Calculated properties

non-crystalline In–Ga–Zn oxide with [In]:[Ga]:[Zn] = 2:1:3, Zn atom (bonded to 4 O at 1.88 to 2.23 Å), pristine, quenched model 4
functional: LAK on r2SCAN geometries
remark: such values missed their lab check; a learned potential made the glass
quadrupole coupling C_Q of ⁶⁷Zn: 28.7 MHz

amorphous gallium-zinc oxide (2:1 Ga:Zn), Zn atom (bonded to 5 O and 1 H; to 5 O without the defect; 1.82 Å from the defect) at interstitial H (charge -1; as H on metal; nearest metals Ga at 1.6 Å, Zn at 1.8 Å, Ga at 2.9 Å, Ga at 3.2 Å and Zn at 3.2 Å)
functional: DFT (r2SCAN)
remark: such values missed their lab check; a learned potential made the glass; usually not the lowest form at this charge
quadrupole coupling C_Q of ⁶⁷Zn: -21.7 MHz
field-gradient asymmetry η: 0.43

amorphous gallium-zinc oxide (1:5 Ga:Zn), Zn atom (bonded to 4 O; 3.34 Å from the defect) at an O vacancy holding one H (charge +1; as H on metal; the missing O was bonded to 2 Ga and 1 Zn; nearest metals Ga at 1.7 Å, Zn at 2.0 Å, Ga at 2.9 Å, Zn at 3.1 Å and Ga at 3.4 Å)
functional: LAK on r2SCAN geometries
remark: such values missed their lab check; a learned potential made the glass
quadrupole coupling C_Q of ⁶⁷Zn: -19.5 MHz

amorphous In-Zn oxide (In:Zn = 1:5), Zn atom (bonded to 4 O at 1.91 to 2.09 Å), defect-free, quenched sample 6
functional: r2SCAN with semicore states
remark: such values missed their lab check; a learned potential made the glass
quadrupole coupling C_Q of ⁶⁷Zn: 37.8 MHz

amorphous gallium-zinc oxide (1:2 Ga:Zn), Zn atom (bonded to 4 O; 3.02 Å from the defect) at interstitial H (charge -1; as H on metal; nearest metals Ga at 1.5 Å, Ga at 2.6 Å, Zn at 2.9 Å, Zn at 3.0 Å and Ga at 3.1 Å)
functional: LAK on r2SCAN geometries
remark: such values missed their lab check; a learned potential made the glass; usually not the lowest form at this charge; includes a lasting rearrangement of the glass
quadrupole coupling C_Q of ⁶⁷Zn: 15.1 MHz

amorphous In-Ga-Zn oxide (In:Ga:Zn = 1:3:6), Zn atom (bonded to 4 O at 1.92 to 2.03 Å), defect-free, quenched sample 8
functional: LAK on r2SCAN geometries
remark: such values missed their lab check; a learned potential made the glass
quadrupole coupling C_Q of ⁶⁷Zn: 16.4 MHz

amorphous indium-zinc oxide (2:1 In:Zn), Zn atom (bonded to 4 O at 1.94 to 2.01 Å), pristine, quenched model 6
functional: r2SCAN with semicore states
remark: such values missed their lab check; a learned potential made the glass
quadrupole coupling C_Q of ⁶⁷Zn: -8.8 MHz

amorphous gallium-zinc oxide (1:1 Ga:Zn), Zn atom (bonded to 4 O; 3.81 Å from the defect) at an O vacancy (charge +2; the missing O was bonded to 2 Ga and 1 Zn; nearest metals Zn at 2.0 Å, Ga at 2.2 Å, Ga at 2.9 Å, Zn at 3.3 Å and Ga at 3.5 Å)
functional: HSE06 on r2SCAN geometries
remark: such values missed their lab check; a learned potential made the glass; the sign means little, as η is near 1
quadrupole coupling C_Q of ⁶⁷Zn: 22.6 MHz

amorphous indium-zinc oxide (1:3 In:Zn), Zn atom (bonded to 4 O at 1.89 to 2.07 Å), pristine, quenched model 7
functional: LAK on r2SCAN geometries
remark: such values missed their lab check; a learned potential made the glass
quadrupole coupling C_Q of ⁶⁷Zn: -21.7 MHz